First-principles data

When the (01-15) surface of In3Se2 (space group R-3m) is calculated with r2SCAN+rVV10, the surface energy is 0.39 J/m².

When the (110) facet of Ga2SiO5 (space group Pnnm) is calculated with DFT-r2SCAN, the surface energy is 0.67 J/m².